Computed values

Within r2SCAN-D4/SMD//B3LYP-D4, HF attack on a Sc(OH)$_2$(H$_2$O)-OSc(OH)$_2$(H$_2$O) cluster representing Sc$_2$O$_3$ with Sc–O bond rupture in aqueous medium (1 M etchant, 3 more waters treated explicitly, bond from the metal to the incoming group forms first) (remark: this method missed its lab check; includes the metal's uptake of water; the metal may hold too few waters; forms with a further bridge, which can be much lower, were left out) is found to have a ΔG(separated reactants → product complex) at 25 °C of -94.8 kJ mol⁻¹.
the rupture of the Si–N linkage upon OH⁻ attack on Si(OH)$_3$–NH$_2$ (a molecular model of silicon nitride) in aqueous media (1 further explicit water, etchant at 1 mol/L, associative path) was studied in ωB97M-V/SMD//B3LYP-D4 (remark: this method missed its lab check; with so few waters the separated reactants lie too high, so the etchant seems too reactive), where its ΔG(separated reactants → product complex) at 25 °C equals -64.4 kJ mol⁻¹.
the aqueous cleavage of the Ge-O bond of Ge(OH)3-OGeH3 (a cluster model of GeO2) by HF2⁻ (3 further explicit waters, etchant at 1 mol/L, associative path) was studied in ωB97M-V/C-PCM//B3LYP-D4 (remark: this method missed its lab check), where its ΔG(separated reactants → product complex) at 25 °C equals -5.4 kJ mol⁻¹.
Within ωB97M-V/C-PCM//B3LYP-D4, the wet-etch step in which HF and H$_3$O⁺ in water jointly break the Si-O bond of the SiO$_2$ cluster model Si(OSiH$_3$)$_2$(OCH$_3$)-OSiH$_3$ (3 additional explicit water molecules, 1 M preassociated etchant, associative pathway) (remark: this method missed its lab check) is found to have a ΔG(separated reactants → product complex) at 25 °C of 24.9 kJ mol⁻¹.
the aqueous cleavage of the Si-N bond of Si(OH)3-NHSiH3 (a cluster model of silicon nitride) by water (helped by NH3) (3 further explicit waters, etchant at 1 mol/L, associative path) was studied in ωB97M-V/C-PCM//B3LYP-D4 (remark: this method missed its lab check), where its ΔG(separated reactants → product complex) at 25 °C equals -5.7 kJ mol⁻¹.
Within ωB97M-V/C-PCM//B3LYP-D4, the aqueous cleavage of the Si-O bond of Si(OH)3-OCH3 (a cluster model of deposited SiO2) by HF2⁻ (with 3 extra explicit water molecules and 1 M etchant, via an associative route) (remark: this method missed its lab check) is found to have a ΔG(separated reactants → product complex) at 25 °C of -3.2 kJ mol⁻¹.
Within ωB97M-V/C-PCM//B3LYP-D4, the aqueous-phase peracetic acid oxidation of the Ge-Si bond in a Ge(SiH$_3$)(OH)$_2$-SiH$_3$ cluster representing SiGe (extra explicit H2O: 3, etchant: 1 mol/L, reaction type: multistep oxidation) (remark: this method missed its lab check) is found to have a ΔG(separated reactants → product complex) at 25 °C of -442.7 kJ mol⁻¹.
Within PBE0-D3(BJ)/SMD//B3LYP-D4, Si–Si scission by OH⁻(aq) at Si(OH)F-Si in a Si(100) cluster model (edge site, H-terminated Si10 cage) (with 3 extra explicit water molecules and 1 M etchant, via an associative route) (remark: this method missed its lab check) is found to have a ΔG(separated reactants → product complex) at 25 °C of -92.4 kJ mol⁻¹.
Within ωB97M-V/SMD//B3LYP-D4, the aqueous Ge(SiH$_3$)(OH)$_2$-SiH$_3$ + F⁻ reaction (Ge–Si cleavage, SiGe cluster model) (no further explicit waters, etchant at 1 mol/L, associative path) (remark: this method missed its lab check; with so few waters the separated reactants lie too high, so the etchant seems too reactive) is found to have a ΔG(separated reactants → product complex) at 25 °C of -34.4 kJ mol⁻¹.
the Si(OSiH$_3$)$_3$-SiH$_3$ + HF$_2$⁻ reaction in water (Si-Si cleavage, cluster model of Si under native SiO_x) (with 3 extra explicit water molecules and 1 M etchant, via an associative route) was studied in ωB97M-V/C-PCM//B3LYP-D4 (remark: this method missed its lab check), where its ΔG(separated reactants → product complex) at 25 °C equals -107.3 kJ mol⁻¹.
the cleavage of the Si–O bond by aqueous H$_2$F$_3$⁻ in the Si(OH)$_2$F-OSi(OH)$_3$ cluster model of SiO$_2$ (with 3 extra explicit water molecules and 1 M etchant, via an associative route) was studied in ωB97M-V/C-PCM//B3LYP-D4 (remark: this method missed its lab check), where its ΔG(separated reactants → product complex) at 25 °C equals -12.4 kJ mol⁻¹.
Within DLPNO-CCSD(T)/CBS//B3LYP-D4 plus ωB97M-V/SMD solvation, the aqueous cleavage of the Si-Si bond of Si(SiH3)2(OH)-SiH3 (a cluster model of silicon) by F⁻ (no further explicit waters, etchant at 1 mol/L, associative path) (remark: this method missed its lab check; with so few waters the separated reactants lie too high, so the etchant seems too reactive) is found to have a ΔG(separated reactants → product complex) at 25 °C of -113.1 kJ mol⁻¹.